Within B2GP-PLYP-D3(BJ)//ωB97X-D3(BJ), the gas-phase dissociative ionization e⁻ + PtHMe(cod) → PtHMe⁺ + cod + 2 e⁻ (cod: 1,5-cyclooctadiene) (remark: not checked against measurements) is found to have a thermodynamic energy threshold E_thr at 0 K of 11.54 eV.

the gas-phase ion-pair formation e⁻ + SnMe3(NMe2) → SnMe3⁻ + NMe2⁺ (rearranged) + e⁻ was studied in r²SCAN-D4//ωB97X-D3(BJ) (remark: not checked against measurements), where its thermodynamic energy threshold E_thr at 0 K equals 6.90 eV.

Within B2GP-PLYP-D3(BJ)//ωB97X-D3(BJ), the gas-phase dissociative ionization e⁻ + NiCl2(tmeda) → NiCl(tmeda) + Cl⁺ + 2 e⁻ (tmeda: tetramethylethylenediamine) (remark: not checked against measurements; the double hybrid and the other functionals disagree) is found to have a thermodynamic energy threshold E_thr at 0 K of 16.04 eV.

the gas-phase dissociative electron attachment e⁻ + YCp2H → YCpH⁻ + Cp was studied in r²SCAN-D4//ωB97X-D3(BJ) (remark: not checked against measurements), where its thermodynamic energy threshold E_thr at 0 K equals 3.75 eV.

Within CCSD(T)//ωB97X-D3(BJ), the gas-phase dissociative electron attachment e⁻ + PdCp(OH) → PdCp⁻ (rearranged) + OH (remark: not checked against measurements; a ground state's spin is unsure) is found to have a thermodynamic energy threshold E_thr at 0 K of 1.41 eV.

Within ωB97M-V//ωB97X-D3(BJ), the gas-phase dissociative electron attachment e⁻ + W(PF3)4 → W(PF3)3 + PF3⁻ (remark: not checked against measurements) is found to have a thermodynamic energy threshold E_thr at 0 K of 2.13 eV.

the gas-phase dissociative electron attachment e⁻ + NbCl5(NCMe) → NbCl5⁻ + MeCN (NCMe: acetonitrile) was studied in ωB97M-V//ωB97X-D3(BJ) (remark: not checked against measurements), where its thermodynamic energy threshold E_thr at 0 K equals -2.67 eV.

the gas-phase dissociative electron attachment e⁻ + Ti(CH2Ph)Cl3 → TiCl3 + CH2Ph⁻ was studied in ωB97M-V//ωB97X-D3(BJ) (remark: not checked against measurements), where its thermodynamic energy threshold E_thr at 0 K equals 0.83 eV.

the gas-phase dissociative electron attachment e⁻ + MnCp(C2Me2)(CO) → MnCp(CO)⁻ + MeC≡CMe (C2Me2: 2-butyne) was studied in ωB97M-V//ωB97X-D3(BJ) (remark: not checked against measurements; a ground state's spin is unsure; spin-contaminated), where its thermodynamic energy threshold E_thr at 0 K equals 0.45 eV.

Within PBE0-D3(BJ)//ωB97X-D3(BJ), the gas-phase ion-pair formation e⁻ + Fe(dmbd)(CO)3 → Fe(dmbd)(CO)2⁻ + CO⁺ + e⁻ (dmbd: 2,3-dimethylbutadiene) (remark: not checked against measurements; the double hybrid and the other functionals disagree) is found to have a thermodynamic energy threshold E_thr at 0 K of 14.22 eV.

Within CCSD(T)//ωB97X-D3(BJ), the gas-phase dissociative ionization e⁻ + SiCpCl3 → SiCl3⁺ + Cp + 2 e⁻ (remark: not checked against measurements) is found to have a thermodynamic energy threshold E_thr at 0 K of 11.13 eV.

the gas-phase dissociative electron attachment e⁻ + Cu(allyl)2 → Cu(allyl)⁻ + allyl was studied in r²SCAN-D4//ωB97X-D3(BJ) (remark: not checked against measurements), where its thermodynamic energy threshold E_thr at 0 K equals 1.01 eV.

Within ωB97M-V//ωB97X-D3(BJ), the gas-phase ion-pair formation e⁻ + MnCp(CO)2(NCMe) → Mn(CO)2(NCMe)⁺ (rearranged) + Cp⁻ + e⁻ (NCMe: acetonitrile) (remark: not checked against measurements) is found to have a thermodynamic energy threshold E_thr at 0 K of 7.24 eV.

Within r²SCAN-D4//ωB97X-D3(BJ), the gas-phase ion-pair formation e⁻ + MgCp(vinyl) → Mg(vinyl)⁺ + Cp⁻ + e⁻ (remark: not checked against measurements) is found to have a thermodynamic energy threshold E_thr at 0 K of 8.58 eV.

Within PBE0-D3(BJ)//ωB97X-D3(BJ), e⁻ + Mg(OH)(hexafluoroacetylacetonate) → Mg(OH) + rearranged hexafluoroacetylacetonate⁺ + 2 e⁻ in the gas phase (hfac: hexafluoroacetylacetonato) (remark: not checked against measurements) is found to have a thermodynamic energy threshold E_thr at 0 K of 15.27 eV.

Within CCSD(T)//ωB97X-D3(BJ), the gas-phase dissociative electron attachment e⁻ + SnMe(OMe)2 → SnMe(OMe) + OCH3⁻ (remark: not checked against measurements) is found to have a thermodynamic energy threshold E_thr at 0 K of 0.32 eV.

the gas-phase dissociative ionization e⁻ + TeCl(OSiMe3) → Te(OSiMe3) + Cl⁺ + 2 e⁻ was studied in CCSD(T)//ωB97X-D3(BJ) (remark: not checked against measurements), where its thermodynamic energy threshold E_thr at 0 K equals 15.59 eV.

the gas-phase ion-pair formation e⁻ + TeCl(OSiMe3) → TeCl⁻ + OSiMe3⁺ (rearranged) + e⁻ was studied in r²SCAN-D4//ωB97X-D3(BJ) (remark: not checked against measurements), where its thermodynamic energy threshold E_thr at 0 K equals 6.58 eV.

the gas-phase ion-pair formation e⁻ + VCl3(OSiMe3) → VCl2(OSiMe3)⁺ + Cl⁻ + e⁻ was studied in ωB97M-V//ωB97X-D3(BJ) (remark: not checked against measurements), where its thermodynamic energy threshold E_thr at 0 K equals 7.79 eV.

the gas-phase dissociative ionization e⁻ + ZnCl2(NHMe2) → ZnCl(NHMe2) + Cl⁺ + 2 e⁻ was studied in CCSD(T)//ωB97X-D3(BJ) (remark: not checked against measurements), where its thermodynamic energy threshold E_thr at 0 K equals 17.63 eV.

the gas-phase dissociative ionization e⁻ + Co(C2Me2)(CO)2(NO) → Co(C2Me2)(CO)2⁺ + NO + 2 e⁻ (C2Me2: 2-butyne) was studied in B2GP-PLYP-D3(BJ)//ωB97X-D3(BJ) (remark: not checked against measurements), where its thermodynamic energy threshold E_thr at 0 K equals 7.65 eV.

Within ωB97M-V//ωB97X-D3(BJ), the gas-phase dissociative ionization e⁻ + SnMe(NMe2) → SnMe + NMe2⁺ (rearranged) + 2 e⁻ (remark: not checked against measurements) is found to have a thermodynamic energy threshold E_thr at 0 K of 8.43 eV.

Within CCSD(T)//ωB97X-D3(BJ), the gas-phase ion-pair formation e⁻ + Nb(vinyl)Cl4 → Nb(vinyl)Cl3⁺ (rearranged) + Cl⁻ + e⁻ (remark: not checked against measurements; some of this molecule's thresholds have a large triples correction) is found to have a thermodynamic energy threshold E_thr at 0 K of 6.90 eV.

the gas-phase dissociative electron attachment e⁻ + Pt(MeCp)Me2(NH2) → Pt(MeCp)Me2⁻ + NH2 was studied in r²SCAN-D4//ωB97X-D3(BJ) (remark: not checked against measurements), where its thermodynamic energy threshold E_thr at 0 K equals 0.55 eV.